Simulation summary

beta-Hg$_2$MoO$_4$ by r²SCAN+rVV10 => electron effective mass along a direction 13° from [10−1] 0.62 m0, electron effective mass along the b axis 3.0 m0, electron effective mass along a direction 26° from [101] 6.3 m0
InGa3Bi (space group C2/m) by r²SCAN => mass density 7.45 g/cc
La2AuIn3 (space group Pmm2) by r²SCAN => formation enthalpy -0.74 eV atom⁻¹
CoSi$_4$ (space group P3$_1$21) by r²SCAN => mean Co Bader volume 12.8 Å3, mean Si Bader volume 13.9 Å3
FrRb2Ga9 (space group I-4m2) by r²SCAN+SOC => magnitude of the valence-band spin splitting 24 meV, conduction-band spin splitting Δ$_c$ 1 meV, conduction-band spin-splitting coefficient α 0.09 eV Å
EuFe$_2$As$_2$ (space group I4/mmm), 151Eu Mössbauer parameters by r²SCAN => Eu isomer shift relative to EuF$_3$ -11.5 mm/s, Mössbauer quadrupole coupling of europium 3.97 mm/s, Eu-site V$_{zz}$ 3.16 ×10²¹ V/m², η$_Q$(Eu) 0.58
TlMnInBr$_6$ (space group P-31c) by r²SCAN+U+rVV10 => d$_{NN}$(In–Br) 2.69 Å, d$_{NN}$(Mn–Br) 2.69 Å, d$_{NN}$(Tl–Br) 3.25 Å
K$_2$Np$_2$S$_5$ (space group Cmce) by r²SCAN => DOS at the Fermi level (SOC included) 0.04 per eV per atom
Rb2CeI4Br2 (space group C2/m) by r²SCAN+rVV10 => mean Rb Bader volume 31.1 Å3, mean Ce Bader volume 19.6 Å3, mean I Bader volume 51.3 Å3, mean Br Bader volume 40.3 Å3
TiRuRhSb (space group I-4m2), 99Ru Mössbauer parameters by r²SCAN => Ru Mössbauer isomer shift with respect to ruthenium metal -0.52 mm/s, Mössbauer quadrupole coupling of ruthenium -0.17 mm/s, Ru-site V$_{zz}$ -2.22 ×10²¹ V/m², η$_Q$(Ru) 0.00
PdAuZn2 (space group P4/mmm) by r²SCAN => formation enthalpy -0.41 eV atom⁻¹
ScPd$_4$Al$_3$ (space group R-3m) by r²SCAN => calculated E$_g$ 0.00 eV
Sc$_5$Al$_2$As (space group I4/mcm) by r²SCAN => d$_{NN}$(Sc–Al) 2.80 Å, d$_{NN}$(Sc–As) 2.86 Å
sodium lithium gallium phosphide (Na2LiGaP2) (space group Cmce) by r²SCAN => E_above_hull 0.0 meV/atom, energy of cohesion 2.90 eV atom⁻¹, mass density 2.71 g/cc
Ca$_2$Pd$_2$Zn (space group C2/c) by r²SCAN => mean Ca Bader volume 14.7 Å3, mean Pd Bader volume 27.9 Å3, mean Zn Bader volume 21.4 Å3
HgC4N2H4Cl2 (space group Imma) by r²SCAN+rVV10 => E_above_hull 312 meV/atom, energy of cohesion 4.22 eV atom⁻¹, mass density 3.50 g/cc, DFT+SOC formation energy -0.129 eV atom⁻¹